Computed values

compound & symmetry & method & binding energy of the lowest Q = 0 exciton [eV] & lowest bright exciton energy [eV] & 589 nm refractive index with excitonic contributions included & expt. \\
\hline
BaWO4 & P21/m & HSE06+BSE & 0.813 & 3.050 & 2.208 & BaWO4 (tetragonal, I41/a): refractive index 1.84 (at 1064 nm) \\
AsF₃ & Ama2 & HSE06+BSE & 2.061 & 5.029 & 1.662 & - \\